HfGeO4 (#88), Ge-site Au (Au_Ge), 1-in-4 replacement / r2SCAN / substitution energy: 7.47 eV
Pb3O4 (#55), Pb-site Ru (Ru_Pb) (site 2 of 2), 1-in-12 replacement / r2SCAN / substitution energy: 2.28 eV
NaInP (#12), P-site Ge (Ge_P), 1-in-12 replacement / PBEsol / substitution energy: 1.03 eV
PbHgSSe (#156), Pb-site Ag (Ag_Pb), 1-in-9 replacement / r2SCAN+SOC (remark: doubtful: it includes the strain energy of another functional's geometry) / substitution energy: 1.35 eV
Hf5Ti2C7 (#2), Hf-site Na (Na_Hf) (site 3 of 3), 1-in-10 replacement / r2SCAN / substitution energy: 7.14 eV
SrRu2IrGa4 (#166), Ir-site Mn (Mn_Ir), 1-in-4 replacement / HSE06 (remark: doubtful) / substitution energy: 0.60 eV
CaLa3Se4 (#65), Se-site S (S_Se) (next to 2 Ca and 4 La), 1-in-16 replacement / r2SCAN / substitution energy: -0.30 eV
AgP2BiS6 (#2), S-site Se (Se_S) (site 2 of 6), 1-in-24 replacement / r2SCAN / substitution energy: 0.23 eV